Within r2SCAN+rVV10, a Fd-3m YPt2(110)/Cmc2_1 ZrGeTe4(010) junction (remark: this method failed a lab check: work of separation) is found to have a work of separation W_sep of 1.48 J/m².

an I4_1/a CaMoO4(001)/P6_3mc CdSe(11-20) junction was studied in r2SCAN+rVV10, where its work of separation W_sep equals 0.508 J/m², its d_min (film–substrate) equals 2.39 Å and its dipole potential step across the interface equals -0.390 eV.